Calculated properties

orthorhombic VS in No. 63 by DFT (r2SCAN) → bulk modulus B 98 GPa